Simulation summary

Q: What does DFT (PBE) give for VTiNbO6 (Cm) (+1.5% biaxial strain in the (001) plane)?
A: The maximum first-shell bond length around oxygen is 2.190 Å and the strain perpendicular to the (001) plane is -1.784 %.